DFT results

According to HSE, a neutral Rh vacancy in CuRhSiS4 (space group Imma) (56-atom cell, from the pure elements) (remark: doubtful: it includes the strain energy of another functional's geometry) has a formation energy E_f of 5.9 eV.

At the r²SCAN level, a neutral Al vacancy in LiAgAl2Se4 (space group I-42m) (40-atom cell, from the pure elements) shows a formation energy E_f of 5.2 eV.

At the DD-RSH-CAM level, Br2I4Mg2Mn (space group No. 12) shows a calculated bandgap of 5.1 eV.

At the rVV10 level, Hf substituting for Pd (site 1 of 2) in D022 NbPd3 (space group I4/mmm) (1 in 27) shows an average DOS within approximately ±0.4 eV of the Fermi level of 0.563 states/eV per atom.

According to PET-OMat-S (machine-learned potential), GeSe4Sn3 (space group No. 36) (remark: doubtful: it includes the strain energy of another functional's geometry) has a formation enthalpy of -0.4 eV/atom.

According to AM05, the (10-10) face of Cu2Ga4NiSr (space group No. 166) (3.6 Å thick film) has an average DOS within approximately ±0.2 eV of the Fermi level of 0.458 states/eV per atom.

According to PET-OMat-S (machine-learned potential), PSb3Sc5Se (space group No. 8) has a G_Hill of 40.76 GPa, an E_Hill of 102.7 GPa, a maximum zone-centre vibrational frequency of the computational cell of 296.9 1/cm, an alloy formation enthalpy from the I4/m parent compounds Sc5Sb4Se and Sc5P4Se of 28.48 meV atom⁻¹, an isotropic Poisson ratio (VRH) of 0.260 and a polycrystalline longitudinal sound velocity of 5.009 km/s.

At the HSE12s level, the (11-20) face of Li2Se2Sr (space group No. 164) (6.4 Å thick film) shows an IP of 5.3 eV.

At the r2SCAN-L level, a neutral Pd monovacancy (VPd) (14-fold site) in Pd2ZnZr3 (space group No. 99) (24-atom supercell, elemental reference states) (remark: doubtful: it includes the strain energy of another functional's geometry) shows a formation energy E_f of 2.0 eV.

According to HSE, neutral In on the vanadium site (In(V)) in InNi5V (space group No. 123) (28-atom supercell, elemental reference states) (remark: doubtful: it includes the strain energy of another functional's geometry) has a formation energy E_f of 0.6 eV.

According to SG4, a sheet of TaSn4S5Se5 (space group Cm) (2 layers) has an average DOS within approximately ±0.2 eV of the Fermi level of 0.115 states/eV per atom.

At the HSE level, GeHfO8Si2 (space group No. 35) shows a calculated E_g^dir of 4.703 eV.

According to r2SCAN+D3(BJ), a 2D sheet of Cu2S3Zr (space group No. 11) (N = 3 layers) has an electron affinity χ of 4.7 eV.

At the r²SCAN level, a (110) film of HgSb2 (about 10 Å thick) (remark: doubtful) shows an average DOS within approximately ±0.2 eV of the Fermi level of 0.365 states/eV per atom.

At the HSE level, the (010) face of Cu2S3Sn (space group No. 43) (11.4 Å thick film) shows a calculated bandgap of 1.0 eV.

At the r²SCAN level, Ti4Si2CN (space group P-3m1) shows an average DOS within approximately ±0.4 eV of the Fermi level of 0.395 states/eV per atom.

At the SevenNet-0 (machine-learned potential) level, the (010) surface of Sc2Pt2Ga3Al (space group Cm) (8.4 Å film) shows a specific surface energy of 1.1 J m-2.

At the HSE level, Mg2SiTe4 (space group I-42m) shows a cell parameter a of 6.631 Å and a unit-cell parameter c of 11.05 Å.

At the PBEsol+U level, the (110) face of NiO4Ta (space group No. 109) (11.6 Å thick film) shows an IP of 7.7 eV.

According to r²SCAN, the (100) face of F5K2Ti (space group No. 71) (8.0 Å thick film) has a nearest-neighbor distance averaged over all atoms of 2.106 Å, a height difference between the highest and lowest nuclei in the film of 6.223 Å and a min. internuclear distance of 1.932 Å.

According to HSE, the (110) face of Hg2SSe (space group No. 122) (6.4 Å thick film) has a calculated E_g^dir of 1.532 eV.

According to LDA, CuRh5Y6 (space group No. 65) has an average DOS within approximately ±0.4 eV of the Fermi level of 0.544 states/eV per atom.

At the TM level, Sn incorporated on the Ti sublattice (SnTi) in F5Rb2Ti (space group No. 123) (substituted fraction x = 1/4) (remark: doubtful: it includes the strain energy of another functional's geometry) shows an energy of substitution of 4.0 eV.

At the HSE level, Pb substituting for Au in TiAu4 (space group C2/m) (1 in 24) shows an energy of substitution of 2.0 eV.